Compound  Space group  expt.  Method  Remark  Result
In2GaAlSb4  Pm  -  GGA-PBEsol  doubtful  Hill shear modulus 22.62 GPa; isotropic Young's modulus in the Voigt–Reuss–Hill (VRH) scheme 58.34 GPa; VRH Poisson's ratio 0.290; Vickers hardness HV from an empirical formula 3.416 GPa; longitudinal sound velocity vl (polycrystalline) 3.785 km/s; polycrystalline shear wave velocity 2.060 km/s
TiZrPb2O6  #160  PbZr0.5Ti0.5O3 (alloy): shear modulus 30 GPa (ceramic, sample possibly porous)  r²SCAN  doubtful: the cell is unstable against strain in DFT  Hill shear modulus 32.90 GPa; isotropic Young's modulus in the Voigt–Reuss–Hill (VRH) scheme 91.05 GPa; C11 240.2 GPa; C12 110.7 GPa; C13 71.05 GPa; C33 201.2 GPa